Simulation summary

r²SCAN+rVV10 run on Ta₅Te₂ in I4/mmm finished: formation energy per atom = -0.22 eV atom⁻¹
r²SCANh run on Al₈Cu₁₆In₇S₁₆Se₁₆Y in P1 finished: formation energy per atom = -0.82 eV atom⁻¹
PBEsol run on Ru₄Ta₁₁ in P4₂/mnm finished: formation energy per atom = -0.25 eV atom⁻¹
r²SCAN run on Na4Hf2Si3O12 in R-3c finished: formation energy per atom = -3.01 eV atom⁻¹
HSE06+D3 run on As₂Se₅Sn₂ in P3̄m1 finished: formation energy per atom = -0.23 eV atom⁻¹
r²SCANh run on BiIn₃₁O₄₈ in R3 finished: formation energy per atom = -1.80 eV atom⁻¹
r²SCAN run on Al₄MgSc₅ in P4/mmm finished: formation energy per atom = -0.39 eV atom⁻¹
r²SCAN+rVV10 run on AgPd₈Se₁₅ in R3 finished: formation energy per atom = -0.27 eV atom⁻¹